Calculated properties

Compound; Symmetry; Functional; Remark; Density of states N(E) averaged over approximately EF ± 0.4 eV [states/eV per atom]
CaPd3Al2; P6/mmm, hexagonal; r²SCAN; doubtful; 0.267